First-principles data

## Mo7Ag (space group P4/mmm), neutral Mo-site vacancy (VMo) (site 1 of 3), 32-atom supercell, Mo-rich conditions
hybrid DFT (HSE06) results
remark: doubtful: it includes the strain energy of another functional's geometry
energy of formation: 2.25 eV

## Sr2MgZn, (110) film, about 8 Å thick, with Tl for the outermost Mg
hybrid DFT (HSE06) results
theoretical band gap: 0.00 eV

## Co2B (space group I4/mcm), Al substituting for B, 1 in 8
vdW-DF-cx results
remark: doubtful: it includes the strain energy of another functional's geometry
substitution energy E_sub: 1.88 eV

## Li6NCl3 (space group P-3m1)
DFT (PBEsol) results
low-frequency dielectric constant: 10.3

## CdCN2 (space group R-3m), Ga-for-Cd substitution (GaCd), with 6.25% gallium
hybrid DFT (HSE06) results
theoretical largest gap near E_F: 3.233 eV
theoretical ε(lowest unoccupied) − ε(highest occupied): 0.000 eV

## Pd14CuBi (space group Amm2), neutral Pd-site vacancy (VPd) (site 4 of 7), 32-atom supercell, referenced to the pure elements
DFT (PBEsol) results
energy of formation: 1.51 eV

## MoPd5 (space group Cmmm)
r2SCAN+SOC results
theoretical band gap: 0.00 eV

## TaNi4Al5 (space group P4/mmm), (101) surface plane, film thickness 11.2 Å
DFT (r2SCAN) results
theoretical band gap: 0.00 eV